## TaMo (Cmmm), +1.6% biaxial strain in the (001) plane, other dimensions held
MACE-MPA-0 (machine-learned potential) results
E(ε) − E(0): 13.18 meV/atom
average in-plane normal stress (+ tensile, − compressive): 7.375 GPa